Computed values

As measured, SiO2 (amorphous) has an electron mass of 0.5 m_e (film, tunnelling effective mass, thermally grown thin oxide, Fowler-Nordheim tunnelling). We ran PBE on SiO$_2$ (space group Fd$\bar{3}$m) and found that its electron effective mass is 0.59 m₀.
We ran LAK on HfTiO4 (space group Pnc2) (+2.4% biaxial strain in the (001) plane) (remark: doubtful) and found that its electron effective mass is 2.12 m₀.
We ran PBEsol on InAl$_3$O$_6$ (space group Cm) and found that its electron effective mass is 0.32 m₀.
When Cd3SeTe2 (space group I-4m2) is calculated with PBE, the electron effective mass is 0.04 m₀.
We ran PBE on Ba2SnTiO6 (space group P4/mmm) (on the lattice of Pb2SnTiO6) (remark: doubtful) and found that its electron effective mass is 0.67 m₀.
We ran r²SCAN on Mg$_3$In$_2$O$_5$F$_2$ (space group I4/mmm) and found that its electron effective mass is 0.42 m₀.
When Sc$_2$AlGaO$_6$ (space group R3) is calculated with PBE, the electron effective mass is 0.61 m₀.
In experiments on AgBr (Fm-3m), the electron mass is 0.289 m_e (polaron mass, low temperature, cyclotron resonance). We ran revPBE+D3(BJ) on bromargyrite (AgBr) and found that its electron effective mass is 0.20 m₀.
When α-PbO2-type MgH$_2$ is calculated with vdW-DF-cx, the electron effective mass is 0.52 m₀.
We ran AM05 on ZrSiC$_2$ (space group P6$_3$mc) and found that its electron effective mass is 0.45 m₀.
We ran PBE on LiZnAlF$_6$ (space group P312) and found that its electron effective mass is 0.57 m₀.
Experimentally, SnO2 (P42/mnm) has an electron mass of 0.3 m_e (density-of-states). When SnO2 (space group C2/c) is calculated with PBEsol, the electron effective mass is 0.28 m₀.